{"compound": "amorphous InGaZnO4 of low density (5.24 g/cm³)", "system": "O atom (neighbours Ga at 1.82 Å (which has 4 O), Ga at 1.91 Å (4 O), Ga at 1.92 Å (4 O); 1.84 Å from the defect) at an O vacancy (charge +2; the missing O was bonded to 1 In and 2 Ga; nearest metals Ga at 1.9 Å, Ga at 2.2 Å, In at 2.7 Å, Ga at 3.2 Å and Zn at 3.5 Å)", "method": "HSE06 on r2SCAN geometries", "remark": "such values missed their lab check; a learned potential made the glass", "¹⁷O C_Q [MHz]": 6.49, "electric field gradient asymmetry parameter": 0.15}